Computed values

ωB97X-D3(BJ) gives the transition state of the gas-phase oxidative addition Co(CH2CHCH2)(CO)2 + CH3OH → CoH(CH2CHCH2)(CH3O)(CO)2 (singlet path) a distance between the O and H atoms of the bond being broken of 1.58 Å, a Mayer bond order for the O-H bond being cleaved of 0.22, a length of the developing cobalt–oxygen bond of 1.98 Å, a Mayer bond order of the forming Co-O bond of 0.60, a length of the developing cobalt–hydrogen bond of 1.45 Å and a Mayer bond order of the forming Co-H bond of 0.63.
ωB97X-D3(BJ) gives the transition state of the gas-phase oxidative addition Co(CO)3 + CH3OH → CoH(CH3O)(CO)3 (doublet path) a distance between the O and H atoms of the bond being broken of 1.52 Å, a Mayer bond order for the O-H bond being cleaved of 0.22, a length of the developing cobalt–oxygen bond of 1.92 Å, a Mayer bond order of the forming Co-O bond of 0.63, a length of the developing cobalt–hydrogen bond of 1.47 Å and a Mayer bond order of the forming Co-H bond of 0.62.